Calculated properties

We ran PBEsol ΔSCF on r2SCAN+rVV10 geometries on a surface O atom (bonded to H and 2 Hf; 0.5 Å below the adsorbate-free surface's top heavy atom) beside reacted EtSH (split into C2H5S (on Hf) and H (on O)) on clean a-HfO2 slab (coverage 0.84 per nm²) (remark: its lab check passed, but had no case like this; one small patch, and a learned potential made the glass; other products may be lower) and found that its O 1s binding energy (referenced to the vacuum level of the adsorbate-free surface, calibrated to one measured line) is 536.99 eV and its O 1s binding energy shift relative to the substrate peak is 1.21 eV.
We ran PBEsol ΔSCF on r2SCAN+rVV10 geometries on an O atom (in C5HF4O2; bonded to C, and to 3 Ti of the surface; one of 2 alike) of reacted hexafluoroacetylacetone (enol) (split into C5HF4O2 (on Ti), 2 × F (on Ti) and H (on Ti)) on bare Ti(0001) (coverage 0.84 per nm²) (remark: its lab check passed, but had no case like this; other products may be lower) and found that its binding energy of the O 1s photoemission line (zero at the Fermi level, calibrated using one measured line) is 532.81 eV.
We ran r2SCAN ΔSCF on r2SCAN+rVV10 geometries on an O atom (in ClMoO2; bonded to Mo, and to Zn of the surface) of reacted MoO2Cl2 (split into ClMoO2 (on O and Zn) and Cl (on Zn)) on ZnO(10-10) (wurtzite, clean surface) (coverage 0.75 per nm²) (remark: its lab check passed, but had no case like this; other products may be lower) and found that its O 1s binding energy (referenced to the vacuum level of the adsorbate-free surface, calibrated to one measured line) is 535.55 eV, its O 1s binding energy shift relative to the substrate peak is 0.08 eV, its initial-state contribution to the substrate-referenced oxygen 1s binding-energy shift is 0.15 eV and its core-hole screening contribution to the O 1s BE shift relative to the substrate signal is -0.07 eV.
When a surface O atom (bonded to H and Ge, and to Mg of the adsorbate; 0.1 Å below the adsorbate-free surface's top heavy atom) beside the adsorbed product of the step O-H* + MgCp2 → O-Mg(C5H5)* + CpH on germanium (100) surface (2×1) whose dimers each carry one hydrogen atom and one OH group, with all the groups on the same side of the row (coverage 0.78 per nm²) is calculated with r2SCAN ΔSCF on r2SCAN+rVV10 geometries (remark: its lab check passed, but had no case like this; the product may have lower forms), the O 1s binding energy (referenced to the vacuum level of the adsorbate-free surface, calibrated to one measured line) is 537.04 eV.